At the DFT-PBEsol level, RbKO2 (C2/c) shows a θ<sub>D</sub>^el of 252.2 K.
According to GFN1-xTB (tight binding), monoclinic Ge<sub>4</sub>C (C2/m) has a θ<sub>D</sub>^el of 323.9 K.